Calculated properties

According to optB88-vdW, MgInZr8Ag2 [I4/mmm] (remark: doubtful: it includes the strain energy of another functional's geometry) has a formation enthalpy of -0.11 eV/atom.
According to SevenNet-l3i5 (machine-learned potential), Al3Ga2N4As [R3m] (remark: doubtful: it relaxed to a cell whose proportions differ from the given one's by over 8%) has a formation enthalpy of -0.81 eV/atom.
At the SCAN level, ordered Ge0.375Si0.625 [R3m] (remark: doubtful: it includes the strain energy of another functional's geometry) shows a formation enthalpy of 0.02 eV/atom.
According to r²SCAN, F6FeLi [R-3] has a formation enthalpy of -2.32 eV/atom.
According to RPA@r2SCAN, Cu2PtTi [P4mm] has a formation enthalpy of -0.32 eV/atom.
At the rVV10 level, ordered Hf0.5Ti0.5S2 [P2/m] shows a formation enthalpy of -1.55 eV/atom.
At the SOGGA level, chalcopyrite zinc silicon nitride shows a formation enthalpy of -0.92 eV/atom.
According to HSE06, AsCaMg2N [P4/mmm] has a formation enthalpy of -0.92 eV/atom.
At the r²SCAN level, Cd2Cl6Mg3Zn [C2/m] (remark: doubtful: it relaxed to a cell whose proportions differ from the given one's by over 8%) shows a formation enthalpy of -1.40 eV/atom.
At the PET-OMat-S+D3(BJ) (machine-learned potential) level, ordered LaAlSe0.5S1.5 [Cm] shows a formation enthalpy of -1.55 eV/atom.
At the PET-OMAD-S (machine-learned potential) level, BrClILi3 [Cc] shows a formation enthalpy of -1.60 eV/atom.
At the HSE06 level, La2MgO4 [Cmce] shows a formation enthalpy of -3.27 eV/atom.